| Formula | System | Functional | Remark | Result |
|---|---|---|---|---|
| HfF4(100) surface | reaction Hf* + 4 F* + 3 Sn(acac)2(g) → Hf vacancy + HfF(acac)3(g) + 3 SnF(acac)(g) at a top Hf atom (originally bonded to 6 F), 1.52 nm² cell | rev-vdW-DF2//r²SCAN+rVV10 | r2SCAN+rVV10 missed its lab check on which materials etch | overall reaction energy per atom removed 1.92 eV |
| geminal-silanol-terminated α-quartz SiO2(0001) (9.7 OH nm⁻²) | etch step (*O)SiCl3 + HCl(g) + H2O(g) → *OH + H2O(g) + SiCl4(g) (HCl breaking the last Si-O back bond, with H2O as the proton's relay; once the site has reacted with 1 HCl), 1.44 nm² cell | r²SCAN+rVV10 | this method missed its lab check on barriers | transition-state energy (relative to the separated reactants) 0.23 eV; reverse barrier (from an intermediate) 1.66 eV; overall barrier (largest rise from any state to a later one, desorption included) 1.52 eV |
| amorphous Al2O3 with 7.2 OH groups/nm² | surface Al atom (bonded to 5 O, and to O of the adsorbate; 2.0 Å below the adsorbate-free surface's top heavy atom) beside intact adsorbed BuOH, coverage 0.90 per nm² | r²SCAN+rVV10 | one small patch, and a learned potential made the glass; the surface is metastable, as it has a lower form | shortest bond length Al-O 1.83 Å; longest bond length Al-O 2.08 Å; bond length Al-O (to the adsorbate) 1.99 Å |
| perovskite SrTiO3 with 5 Sn for Ti in 8 formula units | one quasi-random cell, stress-free, space group P1, pseudocubic axes a ≤ b ≤ c | r²SCAN+rVV10 | not checked against measurements; its symmetry isn't settled; omits the quantum motion that keeps real SrTiO3 non-polar; includes local shifts around the defects | mean polar displacement of Ti along a 0.057 Å; mean polar displacement of Ti along b 0.056 Å; mean polar displacement of Ti along c 0.002 Å |